Calculated properties

r2SCAN gives K2NaGa3Te6 [C2/m] a mean interatomic distance between sodium and its 6 nearest neighbouring atoms of 3.390 angstrom and a mean interatomic distance between potassium and its 6 nearest neighbouring atoms of 3.455 angstrom. PBEsol predicts that Na2ScSbS4 [P2/m] has a mean interatomic distance between sodium and its 6 nearest neighbouring atoms of 2.880 angstrom. r2SCAN gives KNa2Ga3Te6 [C2/m] a mean interatomic distance between sodium and its 6 nearest neighbouring atoms of 3.311 angstrom and a mean interatomic distance between potassium and its 6 nearest neighbouring atoms of 3.386 angstrom.